DFT results

We ran r2SCAN meta-GGA on cobalt impurity at the CSL Σ5 (310)[001] symmetric tilt boundary in fcc copper (one solute per 0.81 nm² of boundary area) (remark: not checked against measurements) and found that its free surface segregation energy E_seg (bulk Cu substitutional reference, as-cleaved solute site, exothermic negative) is 0.14 eV.